First-principles data

GGA-PBE gives B2 AuZn ([001], [110] shear strain component = +3%) an average nearest-neighbor distance of 2.721 Å, a d_min(Au–first shell) of 2.721 Å and a distance from gold to the furthest atom in its first coordination sphere of 2.799 Å.